Computed values

Q: What does PET-OMAD-S (machine-learned potential) give for RbCu3SSe (space group P3m1)?
A: The ΔHf is -0.42 eV atom⁻¹.

Task: estimate the BEEF-vdW result for SrS3 (strontium trisulfide) (space group P-42_1m).
Answer: ΔHf -1.13 eV atom⁻¹

Task: estimate the DFT (PBEsol) result for ordered Mg0.5Hg0.5O (space group Pmmn).
Answer: ΔHf -1.46 eV atom⁻¹

Q: What does PET-OMAD-S (machine-learned potential) give for ZrPtIn (space group F-43m)?
A: The ΔHf is -0.76 eV atom⁻¹.

Q: What does DFT (PBEsol) give for CaGaTaO5 (space group C2/c)?
A: The ΔHf is -2.74 eV atom⁻¹.

Q: What does DFT (PBEsol) give for Zr2TiS5Se (space group Cm) (remark: doubtful: it includes the strain energy of another functional's geometry)?
A: The ΔHf is -1.45 eV atom⁻¹.

Q: What does DFT (PBEsol) give for RuPt (space group P-6m2)?
A: The ΔHf is 0.12 eV atom⁻¹.

Q: What does WC give for Ti3Pt3Pb2Si (space group P3m1) (remark: doubtful: it includes the strain energy of another functional's geometry)?
A: The ΔHf is -0.64 eV atom⁻¹.

Task: estimate the optPBE-vdW result for ordered ZnS0.6Se0.2Te0.2 (space group R3m) (remark: doubtful: it includes the strain energy of another functional's geometry).
Answer: ΔHf -0.74 eV atom⁻¹

Task: estimate the r²SCAN+D3(BJ)-ATM result for Cu3AsS2Se2 (space group C2).
Answer: ΔHf -0.26 eV atom⁻¹

Q: What does PET-MAD-S 1.6 (machine-learned potential) give for CaGaIn5 (space group P4/mmm)?
A: The ΔHf is -0.17 eV atom⁻¹.

Task: estimate the DFT (PBEsol) result for Ti2CoGa (space group F-43m).
Answer: ΔHf -0.30 eV atom⁻¹

Q: What does DFT-LDA give for RbKNaSb (space group F-43m)?
A: The ΔHf is -0.46 eV atom⁻¹.

Task: estimate the DFT-LDA result for SrGa4 (space group I4/mmm) (remark: doubtful: it includes the strain energy of another functional's geometry).
Answer: ΔHf -0.46 eV atom⁻¹

Q: What does optB88-vdW give for AgAuSn (space group I4mm)?
A: The ΔHf is 0.02 eV atom⁻¹.

Q: What does HSE06 hybrid DFT give for Cu5Al3 (space group Cmmm) (remark: doubtful: it includes the strain energy of another functional's geometry)?
A: The ΔHf is -0.20 eV atom⁻¹.